Simulation summary

| compound | system | theory | remark | result |
|---|---|---|---|---|
| bare W(110) slab | reaction [C6H5N]H* + HfCp(NMe2)3 → [C6H5N]Hf(C5H5)(NMe2)2* + HNMe2 (HfCp(NMe2)3 = (cyclopentadienyl)tris(dimethylamido)hafnium) at a full inhibitor layer of aniline (bound by aniline → C6H6N* + ½ H2; 2.7 per nm²), 1.48 nm² surface unit cell | rev-vdW-DF2//r2SCAN+rVV10 | not checked against measurements | transition-state level, with the zero of energy at the separated reactants 0.94 eV; activation energy from the adsorbed state 1.76 eV; energy change of reaction from isolated reactants to adsorbed products 0.62 eV; overall energy change of reaction from isolated reactants to isolated products 0.01 eV |
| bare Cu(111) slab | reaction [C8H17O3P]H* + Ru(EtCp)2 → [C8H17O3P]Ru(EtCp)* + EtCpH (Ru(EtCp)2 = bis(ethylcyclopentadienyl)ruthenium) at a full inhibitor layer of octylphosphonic acid (bound by OctPO3H2 → PC8H18O3* + ½ H2; 5.4 per nm²), less one molecule per cell,, 1.48 nm² surface unit cell | r2SCAN+rVV10 | not checked against measurements; from a constrained structure, not a true saddle; the reference layer relaxed to a lower form | transition-state level, with the zero of energy at the separated reactants 7.03 eV; activation energy from the adsorbed state 7.54 eV |
| pristine (110) surface of NiAl | reaction [C6H6N]* + Ru(EtCp)2 → EtCp* + [C6H6N]Ru(EtCp) (Ru(EtCp)2 = bis(ethylcyclopentadienyl)ruthenium) at a full inhibitor layer of aniline (bound by aniline → C6H6N* + ½ H2; 4.3 per nm²), 0.92 nm² surface unit cell | r2SCAN+rVV10 | not checked against measurements; a structure isn't fully relaxed; a surface atom is drawn up, over an unknown barrier; from a constrained structure, not a true saddle | transition-state level, with the zero of energy at the separated reactants 4.88 eV; activation energy from the adsorbed state 5.64 eV |
| bare Ru(0001) | reaction Ru(tmm)(CO)3 → Ru(tmm)(CO)2* + CO* (Ru(tmm)(CO)3 = tricarbonyl(trimethylenemethane)ruthenium) at a full inhibitor layer of butanoic acid (bound by nPrCOOH → C4H7O2* + ½ H2; 6.3 per nm²), 1.57 nm² cell | rev-vdW-DF2//r2SCAN+rVV10 | not checked against measurements; a surface atom is drawn up, over an unknown barrier; the inhibitors move aside, over an unknown barrier; the top may be a constrained point on the way into the layer | transition-state level, with the zero of energy at the separated reactants 6.66 eV; inhibitor-induced shift in transition-state energy (inhibited minus uninhibited surface, each at its best site) 10.00 eV |
| bare Rh(111) slab | reaction HfCl4 → HfCl3* + Cl* at a full inhibitor layer of (dimethylamino)trimethylsilane (bound by SiMe3(NMe2) → SiC5H14N* + ½ H2; 2.0 per nm²), 0.99 nm² surface unit cell | rev-vdW-DF2//r2SCAN+rVV10 | not checked against measurements; from a constrained structure, not a true saddle; its electronic state is in doubt; r2SCAN+rVV10's magnetism here may be an artefact; the inhibitors move aside, over an unknown barrier; the top may be a constrained point on the way into the layer | transition-state level, with the zero of energy at the separated reactants 0.09 eV; inhibitor-induced shift in transition-state energy (inhibited minus uninhibited surface, each at its best site) 2.03 eV |
| F-terminated amorphous HfO2 (6.7 F nm⁻²) | reaction HfCl4 → HfCl3* + Cl*, 1.19 nm² surface unit cell | ωB97M-V//r2SCAN+rVV10 | r2SCAN+rVV10 missed its lab check on barriers; a lower path may exist; an unconfirmed saddle; one patch of a glass that a learned potential made; the saddle may be that of another motion; the slab has a lower form | transition-state level, with the zero of energy at the separated reactants -1.51 eV |
| hydroxylated α-cristobalite SiO2(101) (4.9 single silanols/nm²) | reaction O-H* + MoCl5 → O-MoCl4* + HCl at a full inhibitor layer of (dimethylamino)trimethylsilane (bound by SiMe3(NMe2) + H* → SiC3H9* + C2H7N; 2.5 per nm²), 1.63 nm² surface unit cell | HSE06-D3(BJ)//r2SCAN+rVV10 | not checked against measurements | transition-state level, with the zero of energy at the separated reactants 1.35 eV; activation energy from the adsorbed state 1.96 eV; inhibitor-induced shift in transition-state energy (inhibited minus uninhibited surface, each at its best site) 2.43 eV; energy change of reaction from isolated reactants to adsorbed products 0.77 eV; overall energy change of reaction from isolated reactants to isolated products 0.31 eV |
| amorphous MoO3 with 4.1 OH per nm² (a model of molybdenum's native oxide) | reaction [C6H6N]* + Ru(tmm)(CO)3 → [C6H6N]Ru(tmm)(CO)2* + CO (Ru(tmm)(CO)3 = tricarbonyl(trimethylenemethane)ruthenium) at a full inhibitor layer of aniline (bound by aniline + OH* → C6H6N* + H2O; 2.7 per nm²), less one molecule per cell,, 1.46 nm² cell | r2SCAN+rVV10 | not checked against measurements; a structure isn't fully relaxed; from a constrained structure, not a true saddle; one patch of a glass that a learned potential made | transition-state level, with the zero of energy at the separated reactants 1.17 eV; activation energy from the adsorbed state 2.16 eV |